rock salt AlN with Li on 4.17% of the cation sites and Ta on 4.17% of the cation sites (stress-free, one quasi-random Al44Li2Ta2N48 cell) was studied in r²SCAN+rVV10 (remark: not checked against measurements), where its a-axis length equals 4.065 Å.
V_O near the a-Al₂O₃/a-SiO₂ interface (5.2 Å into the amorphous Al2O3 from interface 1) was studied in HISS (remark: one site in one model; shallow levels aren't counted; a nearby site is lower; a lower state of another sort isn't counted; includes a wider rearrangement of the stack; a lower structure may be missing), where its energetically favored charge state with the Fermi level at the top of the valence band of amorphous Al₂O₃ equals 2 e and its stable charge state with the Fermi level at the conduction band minimum of a-Al₂O₃ equals -2 e.
The reaction CuCl2(PMe3)* + PMe3(g) → CuCl2(PMe3)2* at a top Cu atom (originally bonded to 3 O) on clean CuO(111) (1.39 nm² cell) was studied in r²SCAN+rVV10 (remark: not checked against measurements; a state is an ion pair, not a neutral adsorbed molecule; a state may be metastable; an electron also moves, which the equation doesn't show; r2SCAN+rVV10 distorts this crystal's cell), where its ΔE_uptake of the ligand equals -0.84 eV.
A substitutional molybdenum atom in cubic diamond (carbon) (neutral, 2 unpaired electrons) was studied in PBEsol (partly with r²SCAN force constants) + T-matrix (remark: not checked against measurements; leaves out scattering by the defect's spin or reorientation; from a small supercell, whose images affect the defect strongly), where its first (lowest) phonon-scattering resonance frequency, from phase shifts, whether sharp or broad equals 5.1 THz.